Computed values

- strontium rhodium antimonide (SrRh$_4$Sb$_2$) (space group P4$_2$/mnm): r2SCAN+rVV10 incompressibility 146 GPa
- lithium molybdenum sulfide (LiMoS$_2$) (space group P$\bar{1}$): r2SCAN+rVV10 magnetization M 0.00 μ_B/atom
- rock-salt magnesium sulfide: r2SCAN mass per unit volume 2.66 g/cm^3, decomposition energy ΔE$_d$ (compound minus competing phases) -842 meV/atom, crystal binding energy relative to isolated atoms 4.01 eV per atom [experimental value: density 2.68 g/cm³ (pycnometry), cohesive energy 4 eV per atom (from formation heats)]
- scandium zirconium nitride (Sc$_4$ZrN$_4$) (space group Cm): r2SCAN mass per unit volume 4.66 g/cm^3, decomposition energy ΔE$_d$ (compound minus competing phases) 39 meV/atom, crystal binding energy relative to isolated atoms 6.45 eV per atom, DOS(E$_F$) 0.33 per eV per atom
- strontium copper silicide (SrCu$_2$Si$_2$) (space group I4/mmm), (101) surface plane: PBEsol γ$_{surf}$ 1.23 J/m²
- La3MgO (space group Pm-3m): r2SCAN hyperbolic bandwidth 0.00 eV, chroma C* 7, L* colour parameter 85.4, CIELAB a* -2, yellowness (b*) 6, smallest principal plasma frequency ħω_p 4.38 eV
- In$_2$SiSe (space group I$\bar{4}$2d): r2SCANh volume 28.7 Å3/atom
- ErNiSb2 (space group P4/nmm): r2SCAN+DMFT at 600 K with a fixed double counting sensitivity of the electrical resistivity to a factor-of-ten decrease in the assumed scattering rate 87 %
- chalcopyrite silver gallium sulfide (space group I$\bar{4}$2d), bands: hse06, direction: fastest, kelvin: 300, field: 100, length: 50, deformation: 1.5: ensemble Monte Carlo (on r2SCAN's valleys corrected by HSE06, with an input set by hand) (remark: with an input chosen by hand) electron ⟨v⟩ over the first 50 nm travelled at F = 100 kV/cm 2.48 10⁷ cm/s, MC-simulated electron mobility μ$_n$ along the applied field 680 cm² V⁻¹ s⁻¹
- Cu2CdSnS4 (space group Pmn21), (110) surface: r2SCAN+rVV10 γ$_{surf}$ 0.47 J/m²
- Ba$_2$SiTe$_4$ (space group P2$_1$): r2SCAN heat of formation -1.29 eV per atom
- SrCaPb (space group Pnma): r2SCAN κ$_{lat}$ along the a axis at 300 K from the phonon Boltzmann equation in r2SCAN 1.33 W m⁻¹ K⁻¹, component of the lattice thermal conductivity tensor along b at 300 K (DFT-r2SCAN, BTE) 1.54 W m⁻¹ K⁻¹, phonon thermal conductivity along the c axis at 300 K from r2SCAN Boltzmann transport calculations 1.34 W m⁻¹ K⁻¹, Λ$_{50}$ at 300 K (phonon BTE, r2SCAN) 22.1 nm, κ$_L$ (avg., isotopically pure, 300 K, r2SCAN-BTE) 1.41 W m⁻¹ K⁻¹, τ$_{4ph}$⁻¹/τ$_{tot}$⁻¹ for heat-carrying modes (r2SCAN-BTE, T = 300 K) 11.0 %
- columbite-type calcium metaniobate: PBEsol magnetization M 0.00 μ_B/atom
- La$_2$GeSi$_2$ (space group Cmcm), (010) surface plane: r2SCAN WF 2.30 eV
- CuAlGeSe$_4$ (space group I$\bar{4}$): r2SCAN+rVV10 shear modulus of elasticity 29 GPa, E 73 GPa
- erbium rhodium germanide (Er$_2$Rh$_{12}$Ge$_7$) (space group P$\bar{6}$): r2SCAN volume 15.5 Å3/atom